First-principles data

SrCu2SiSe4 (space group I222) | HSE06 | calculated bandgap: 1.4 eV
FeIr5Al6 (space group Cmmm) | r2SCAN | calculated bandgap: 0.0 eV